First-principles data

With r2SCAN+rVV10, we obtain for Bi2DyTl3Se6 (space group C2/m) an electron mass 12° off the [10−1] direction of 0.16 m0, an electron effective mass along b of 0.32 m0 and an electron mass 17° off the [101] direction of 0.41 m0.
Calculations on KLiSn2Cl6 (space group P1) with r2SCAN+rVV10 yield a splitting of the top two valence bands of 0.44 eV.